DFT results

formula & space group & system & theory & remark & result \\
\hline
cubic Ca$_{4}$Al$_{6}$O$_{13}$(100) grown on orthorhombic BaTiO$_{3}$(100) & - & - & r²SCAN+rVV10 with HSE06 band edges & - & valence offset (film less substrate) -0.286 eV; conduction offset (film less substrate) 1.79 eV \\
tetragonal FePt(001) on a tetragonal Bi$_{2}$OS$_{2}$(001) substrate & - & - & r²SCAN+rVV10 & this method failed a lab check: work of separation & work of separation 2.48 J/m² \\
Y$_{2}$Ni$_{3}$Si$_{5}$(101) & Ibam & nonmagnetic calculation & r2SCAN & - & work function 4.14 eV \\
MgAl$_{2}$S$_{4}$/WSi$_{2}$N$_{4}$ van der Waals heterostructure & - & - & r²SCAN+rVV10 with HSE06 band edges & - & electron barrier from the lower sheet into the upper 0.0194 eV \\
F-43m GaSb(111)A on P63/mmc WS2(0001) & - & - & r²SCAN+rVV10 with HSE06 band edges & - & valence offset (film less substrate) 1.09 eV; conduction offset (film less substrate) 0.197 eV \\
Pm-3m Ni3Ge(100) on I4/mmm Bi2O2Se(112) & - & - & r²SCAN+rVV10 & this method failed a lab check: work of separation & work of separation 2.15 J/m² \\
Fm-3m Al(100) on P63/mmc CaIn2P2(0001), fit 3 & - & - & r²SCAN+rVV10 with HSE06 band edges & this method failed a lab check: a barrier's change between two metals on one substrate & electron barrier 0.967 eV; hole barrier 0.174 eV \\
tetragonal Ba$_{2}$ZrO$_{4}$(001) with a cubic Al(100) overlayer & - & - & r²SCAN+rVV10 with HSE06 band edges & this method failed a lab check: a barrier's change between two metals on one substrate & electron barrier 1.20 eV; hole barrier 3.41 eV \\